Formula, Symmetry, Case, Method, Remark, Ballistic conductance normalized to the clean-film value in the same crystallographic direction
Rh, Fm-3m, "free-standing 1.1 nm thick (111) film, 5 atomic layers, with 8 F atoms/nm² adsorbed in an ordered layer on the top face, 300 K, current along [1-21]", r2SCAN, "not checked against measurements; for the clean film: magnetic here, unlike the bulk, perhaps spuriously; for the clean film: functionals differ widely on its moments", 0.856